Computed values

## Si42C10O64 model of amorphous silicon oxycarbide containing 9 at.% carbon and no hydrogen, reaction Si-O + CH3OH → Si-OCH3 + H-O of one molecule with one Si-O bond, at one 1.67 Å bond picked for a low transition state, with the attacked Si bonded to 4 O, and the leaving O to 2 Si at an angle of 158° to the bond
r2SCAN+rVV10 results
remark: barely checked against measurements; the glass is a bond-switching model; probably about 0.2 eV too low, to judge by coupled cluster on molecules
TS energy (relative to the isolated molecule and bare glass): -0.49 eV

## a-In–Ga–Zn–O with cation ratio In:Ga:Zn = 2:1:3, O atom (bonded to 2 In, 1 Ga and 1 Zn; 2.81 Å from the defect) at an O vacancy with one H 3.6 Å away (charge -1; as H on metal; the missing O was bonded to 1 In, 2 Ga and 1 Zn; the metals nearest to the vacant site are Ga at 1.3 Å, In at 1.7 Å, Zn at 2.7 Å, Ga at 3.1 Å and Zn at 3.3 Å)
r2SCAN meta-GGA results
remark: such values missed their lab check; a learned potential made the glass; metals trap two of the electrons, and in HSE06 such forms are almost never as stable as charge +1
¹⁷O QCC (C_Q): 2.56 MHz
quadrupolar asymmetry: 0.66

## H3O⁺-assisted hydrolysis of In(OH)2(H2O)–PH2 (a cluster mimicking InP) at the In–P bond in water, 3 further explicit waters, etchant at 1 mol/L, hydrolysis
PBE0-D3(BJ)/SMD//B3LYP-D4 results
remark: this method missed its lab check; the change with temperature is unreliable; the metal has fewer neighbors than in many solids, so may react far more easily than its film; the metal may hold too few waters; ωB97M-V's barriers on metals are below measured ones
log10 of the Eyring rate constant per bond (s⁻¹) at 80 °C and 1 M etchant: 1.6
log10 of the Eyring rate constant per bond (s⁻¹) at 160 °C and 1 M etchant: 3.8

## fluorinated α-Al2O3(1-102) with 8.2 terminal F and 8.2 μ-F per square nanometre, surface F atom (bonded to 2 Al; 0.1 Å below the adsorbate-free surface's top heavy atom) beside reacted HfCl4 (split into Cl3Hf (on F) and Cl (on Al)), coverage 0.82 per nm²
r2SCAN on r2SCAN+rVV10 geometries results
remark: the surface is metastable, as it has a lower form; other products may be lower
ground-state QTAIM charge of F: -0.86 e
F Bader charge (core-hole state, incl. hole charge): -0.04 e

## cubic ZrC in Fm-3m, in tension along [111], other stresses relaxed
RPBE results
true stress at 15% elongation: 48.1 GPa

## trigonal Ta2C in P-3m1, La impurity, rich limits set by the pure elements or spontaneous vacancies, ignoring other compounds
RPBE on r2SCAN geometries results
remark: the same calculation in r2SCAN missed its lab check
equilibrium activation energy for diffusion by the Ta vacancy mechanism, relative to its most stable site (Ta-rich limit): 7.23 eV
Q (V_Ta mechanism, equilibrium, C-rich, from the most stable site): 6.24 eV

## Pca2₁ Hf0.5Zr0.5O2 with 6.25% Gd on cation sites, compensated by vacancies on 1.56% of O sites, (001) film at +2% biaxial strain, one quasi-random Hf15Zr15Gd2O63 cell, lowest unconstrained path found for polarization reversal in 32 formula units
DFT-LDA results
remark: not checked against measurements; the path passes a structure below both polar states; may be too low; its saddle is one of uniform reversal
switching barrier Eb: 16.1 meV per formula unit

## 4H-SiC, Si_C-Ti_Si complex, 4H polytype, charge -1, spin 1/2, on the quasi-cubic site of C and the quasi-cubic site of Si, about Cs symmetry, nucleus: C with 4 Si at 1.92 to 1.97 Å and 1 Ti at 2.36 Å, 2.36 Å from the atom with the most spin
r2SCAN on HSE06 geometries results
remark: a mean over unlike nuclei or directions
local spin population from Voronoi analysis: 0.037 electrons